Calculated properties

formula	system	theory	remark	energy of the adsorbed products relative to the separated reactants [eV]
hydroxylated monoclinic HfO2(-111), with 2.3 terminal OH and 2.3 bridging OH per nm²	reaction MoO2Cl2 → MoO2Cl* + Cl* at a full inhibitor layer of butanethiol (bound by BuSH + OH* → C4H9S* + H2O; 3.8 per nm²), 1.31 nm² cell	HSE06-D3(BJ)//r2SCAN+rVV10	not checked against measurements; in the adsorbed product the ligand only bridges to the surface	-1.45